Computed values

When intermetallic NbRh2Au (#123) is calculated with DFT-r2SCAN, the nearest-neighbour bond length d(Nb–Rh) is 2.75 angstrom and the nearest-neighbour bond length d(Rh–Au) is 2.75 angstrom. When C23H22BrN3O3 (#1) is calculated with r2SCAN+rVV10, the nearest-neighbour bond length d(H–N) is 1.01 angstrom, the nearest-neighbour bond length d(C–H) is 1.08 angstrom, the nearest-neighbour bond length d(C–O) is 1.21 angstrom, the nearest-neighbour bond length d(C–N) is 1.32 angstrom, the nearest-neighbour C–C distance is 1.37 angstrom and the nearest-neighbour N–N distance is 1.37 angstrom. We ran DFT-r2SCAN on SrDyIO6 (P-31c) and found that its nearest-neighbour bond length d(I–O) is 1.88 angstrom, its nearest-neighbour bond length d(Dy–O) is 2.27 angstrom and its nearest-neighbour bond length d(Sr–O) is 2.55 angstrom. When intermetallic Sc6OsZn5 (#65) is calculated with DFT-r2SCAN, the nearest-neighbour bond length d(Sc–Os) is 2.79 angstrom and the nearest-neighbour bond length d(Sc–Zn) is 2.82 angstrom. When intermetallic NiAu2Zn3 (#123) is calculated with DFT-r2SCAN, the nearest-neighbour bond length d(Ni–Zn) is 2.49 angstrom and the nearest-neighbour bond length d(Au–Zn) is 2.72 angstrom. We ran r2SCAN+rVV10 on the thallium yttrium indium bromide TlYIn2Br6 (#146) and found that its nearest-neighbour bond length d(Y–Br) is 2.78 angstrom, its nearest-neighbour bond length d(Tl–Br) is 3.18 angstrom and its nearest-neighbour bond length d(In–Br) is 3.19 angstrom. When intermetallic La3Cu9Ga2 (#71) is calculated with DFT-r2SCAN, the nearest-neighbour Cu–Cu distance is 2.48 angstrom, the nearest-neighbour bond length d(Cu–Ga) is 2.55 angstrom and the nearest-neighbour bond length d(La–Cu) is 3.00 angstrom. When hafnium pyroarsenate (HfAs2O7) (#14) is calculated with DFT-r2SCAN, the nearest-neighbour bond length d(As–O) is 1.66 angstrom and the nearest-neighbour bond length d(Hf–O) is 2.04 angstrom. When intermetallic Y2Pt4InSn3 (#115) is calculated with DFT-r2SCAN, the nearest-neighbour bond length d(Pt–Sn) is 2.55 angstrom, the nearest-neighbour bond length d(Pt–In) is 2.69 angstrom and the nearest-neighbour bond length d(Y–Sn) is 3.37 angstrom. We ran DFT-r2SCAN on intermetallic Sc4Ni2CuZn (#166) and found that its nearest-neighbour bond length d(Sc–Cu) is 2.74 angstrom, its nearest-neighbour bond length d(Sc–Ni) is 2.75 angstrom and its nearest-neighbour bond length d(Sc–Zn) is 2.80 angstrom. When intermetallic Ti2WSn (#123) is calculated with DFT-r2SCAN, the nearest-neighbour bond length d(Ti–W) is 2.76 angstrom and the nearest-neighbour bond length d(Ti–Sn) is 2.89 angstrom. We ran r2SCAN+rVV10 on the potassium antimonide KSb (#19) and found that its nearest-neighbour Sb–Sb distance is 2.85 angstrom and its nearest-neighbour bond length d(K–Sb) is 3.47 angstrom. We ran DFT-r2SCAN on the sodium manganese chromium selenide Na4MnCr3Se8 (#166) and found that its nearest-neighbour bond length d(Cr–Se) is 2.56 angstrom, its nearest-neighbour bond length d(Mn–Se) is 2.61 angstrom and its nearest-neighbour bond length d(Na–Se) is 2.94 angstrom. We ran DFT-r2SCAN on the copper gold fluoride CuAuF4 (#140) and found that its nearest-neighbour bond length d(Au–F) is 2.02 angstrom and its nearest-neighbour bond length d(Cu–F) is 2.25 angstrom. When C20H18N2O8 (#2) is calculated with r2SCAN+rVV10, the nearest-neighbour bond length d(H–O) is 1.04 angstrom, the nearest-neighbour bond length d(H–N) is 1.05 angstrom, the nearest-neighbour bond length d(C–H) is 1.08 angstrom, the nearest-neighbour bond length d(C–O) is 1.22 angstrom and the nearest-neighbour C–C distance is 1.34 angstrom. When K2Li2ThS4 (C2/m) is calculated with DFT-r2SCAN, the nearest-neighbour bond length d(Li–S) is 2.45 angstrom, the nearest-neighbour bond length d(Th–S) is 2.79 angstrom and the nearest-neighbour bond length d(K–S) is 3.29 angstrom. When intermetallic VMn5Ga4 (#123) is calculated with DFT-r2SCAN, the nearest-neighbour bond length d(V–Mn) is 2.57 angstrom and the nearest-neighbour bond length d(Mn–Ga) is 2.63 angstrom. When the gadolinium cadmium selenide Gd2CdSe4 (#227) is calculated with r2SCAN+rVV10, the nearest-neighbour bond length d(Cd–Se) is 2.66 angstrom and the nearest-neighbour bond length d(Gd–Se) is 2.88 angstrom. When the dysprosium zirconium sulfide Dy2ZrS5 (#62) is calculated with DFT-r2SCAN, the nearest-neighbour bond length d(Zr–S) is 2.52 angstrom and the nearest-neighbour bond length d(Dy–S) is 2.80 angstrom. We ran DFT-r2SCAN on intermetallic Pt12In3Bi (#123) and found that its nearest-neighbour bond length d(Pt–In) is 2.81 angstrom, its nearest-neighbour Pt–Pt distance is 2.82 angstrom and its nearest-neighbour bond length d(Pt–Bi) is 2.85 angstrom. When TaNbRu2Sb2 (Pm) is calculated with DFT-r2SCAN, the nearest-neighbour bond length d(Ru–Sb) is 2.66 angstrom, the nearest-neighbour bond length d(Ta–Ru) is 2.66 angstrom and the nearest-neighbour bond length d(Nb–Ru) is 2.67 angstrom. When Nb5V2Mo4 (C2/m) is calculated with DFT-r2SCAN, the nearest-neighbour bond length d(V–Mo) is 2.63 angstrom and the nearest-neighbour bond length d(Nb–Mo) is 2.69 angstrom. We ran r2SCAN+U on the strontium nickel palladium oxide Sr2NiPdO5 (#36) and found that its nearest-neighbour bond length d(Ni–O) is 1.87 angstrom, its nearest-neighbour bond length d(Pd–O) is 2.03 angstrom and its nearest-neighbour bond length d(Sr–O) is 2.43 angstrom. We ran DFT-r2SCAN on intermetallic Ba2NiRhIn4 (#38) and found that its nearest-neighbour bond length d(Ni–In) is 2.69 angstrom, its nearest-neighbour bond length d(Rh–In) is 2.79 angstrom, its nearest-neighbour bond length d(Ba–Rh) is 3.07 angstrom and its nearest-neighbour bond length d(Ba–Ni) is 3.11 angstrom.